- AgHgSI in P2_12_12_1: HSE06 lattice constant a 7.218 angstrom, unit-cell parameter b 7.845 angstrom, cell parameter along the c axis 8.832 angstrom, ρ 6.208 g/cm³, average nearest-neighbour interatomic distance 2.534 angstrom, minimum atomic pair distance r_min 2.361 angstrom; vs measured: AgHgSI (high-temperature orthorhombic): density = 6.67 g/cm³ (directly measured density)